Calculated properties

formula	symmetry	system	theory	result
ordered Hg0.75Zn0.25Te	R3m, rhombohedral	-	HISS	calculated energy gap 0.6 eV
Ti3SiN2	P6_3/mmc, hexagonal	neutral O(i), 48-atom cell	PBEsol	DOS within ~0.4 eV of EF 0.382 states/eV per atom
ordered PdTeSe0.5S0.5	P2_1, monoclinic	(100)-oriented surface, 18.3 Å film	PBEsol	average distance from each atom to its closest neighbor 2.437 Å; extent of the slab's atomic coordinates along the surface normal 17.77 Å; shortest interatomic distance 2.290 Å
YNi3 intermetallic	C2/m, monoclinic	Ta(Y) (16-fold site), 1 in 9	r²SCAN	substitutional energy 1.0 eV
Cr2Co intermetallic	I4/mmm, tetragonal	-	optB88-vdW	DOS within ~0.2 eV of EF 0.743 states/eV per atom; avg. Fermi velocity vF 3.506 10⁵ m/s
PtB	-	(100) film, about 8 Å thick, with Pd for the outermost Pt	PBEsol	average distance from each atom to its closest neighbor 1.873 Å; thickness between the outermost atoms 5.612 Å; dNN between a substituted site and the rest of the film 2.071 Å
ordered YAgSe0.25S0.75Te	Pm, monoclinic	-	B3LYP	calculated energy gap 2.7 eV
SrY2S3 (strontium yttrium sulfide)	P-3m1, trigonal	(11-20)-oriented surface, 4.0 Å film	r²SCAN	calculated energy gap 0.0 eV
Cu4Al	P21/m	(010) surface, 8.3 Å film	r²SCAN	surface energy γ 1.5 J/m2
WGaSe4 (tungsten gallium selenide)	C2/m, monoclinic	-	PBEsol	θD from the mean sound velocity 233.5 K
Hg5ZnS6 (mercury zinc sulfide)	P3m1, trigonal	neutral Hg(i), 36-atom cell	r2SCAN+D3(BJ)-ATM	calculated width of the largest electronic gap close to EF 0.217 eV; calculated energy separation between the highest filled and lowest empty states 0.217 eV
V9Se8	P1	-	HSE12s	DOS within ~0.4 eV of EF 0.300 states/eV per atom